First-principles data

| compound | system | functional | zero point energy (ZPE) [eV] |
|---|---|---|---|
| gaseous Co(CO)2(NO)(N2)⁻ | doublet, in loosely held pieces, anion of: dicarbonyl(dinitrogen)(nitrosyl)cobalt | ωB97X-D3(BJ) | 0.787 |